crystal; space group; functional; calculated band gap [eV]
Ga2Cu2TeSe3; C2; hybrid DFT (HSE06); 1.29